Simulation summary

open-framework Si (Si24) [Cmcm] by GFN1-xTB (tight binding) → relative total energy (I-43m phase taken as zero) 4.42 meV atom⁻¹